- BeSeO4 [I-4]: PBEsol lowest zone-center optical phonon frequency (negative if imaginary) 167.0 cm⁻¹, mean clamped-ion dielectric constant 2.826, isotropic average of the lattice thermal conductivity tensor at room temperature 16.69 W/(m K), basal-plane (⊥ c) lattice thermal conductivity at room temperature 18.06 W/(m K), c-axis κ_lat at room temperature 13.94 W/(m K), orientation-averaged phonon thermal conductivity at room temperature for isotopically pure material 16.95 W/(m K)
- NiIrCaP2 [I-4m2]: HSE06 formation energy -0.85 eV per atom
- Zr3CaSr2N6 [C2/m]: r2SCAN mean atomic volume 14.2 Å3/atom
- TlScSSe [P-6m2]: r2SCAN+rVV10 hole effective mass mh* harmonically averaged over directions 0.300 m₀